DFT results

film of Fd-3m Si(100) on P-4m2 AlInAs2(001) [zincblende (100)] by r2SCAN+rVV10 with HSE06 band edges => valence offset (film less substrate) 0.604 eV, conduction offset (film less substrate) 0.322 eV
Pnma SrCaSn(001) on P3121 GeO2(10-10) by r2SCAN+rVV10 => shortest distance across 2.11 Å